When monoclinic Ca2LaTaO6 (C2/m) is calculated with r2SCAN+D3(BJ)-ATM, the hole effective mass m_h* harmonically averaged over directions is 2.255 m_e.

We ran r2SCAN+D3(BJ) on a nanosheet of monoclinic HfSn3S5Se3 (Pm) (1-layer-thick film) and found that its hole effective mass m_h* harmonically averaged over directions is 0.321 m_e.

When In2Ga3P3S3 (Pmm2) is calculated with DFT-PBEsol, the hole effective mass m_h* harmonically averaged over directions is 0.781 m_e, the modulus of rigidity (Hill average) is 24.52 GPa, the polycrystalline Young's modulus (Hill) is 62.69 GPa, the Poisson's ratio (Hill) is 0.279, the polycrystalline P-wave velocity is 4.380 km/s and the polycrystalline transverse sound velocity is 2.426 km/s.

We ran DFT-r2SCAN on orthorhombic Sr2PdO4 (Pbam) and found that its hole effective mass m_h* harmonically averaged over directions is 1.663 m_e.